First-principles data

(H$_3$O)Al(H$_5$O$_2$)F$_5$·2H$_2$O (Pc)
functional: r2SCAN+rVV10
mean Bader charge (Al): 2.64 e
mean Bader charge (O): -1.26 e
mean Bader charge (H): 0.66 e
mean Bader charge (F): -0.86 e

Au-Al compound Au$_5$Al$_2$ (C2/c)
functional: DFT-r2SCAN
bulk modulus: 128 GPa

Sc-Mo compound ScMo$_2$ (P6$_3$/mmc)
functional: DFT-r2SCAN
reflectance (450 nm): 57 %
reflectance (550 nm): 61 %
reflectance (633 nm): 67 %
reflectance (650 nm): 68 %

NiSc2N2 (I4/mmm)
functional: DFT-r2SCAN
resistivity times mean free path along worst axis: 74.6 ×10⁻¹⁶ Ω m²

cesium sodium plutonium fluoride CsNa$_2$PuF$_6$ (R3)
functional: DFT-r2SCAN
sizes of spin moments (with spin-orbit coupling, Pu): 4.20 μB
net spin moment (with spin-orbit coupling): 4.86 μB per formula unit

Ta4SiB (P4/mcc)
functional: DFT-r2SCAN
colour CIELAB (L*): 77
colour CIELAB (a*): 1
colour CIELAB (b*): 2
colour CIELAB (C*): 2

C$_{12}$H$_{17}$NS (P2$_1$)
functional: DFT-HSE06
computed least direct gap: 4.48 eV
computed band gap with spin-orbit coupling: 4.45 eV

rubidium manganese plutonium selenide RbMnPuSe$_3$ (P2$_1$/m)
functional: r2SCAN+rVV10
mean electron mass: 16.00 m_e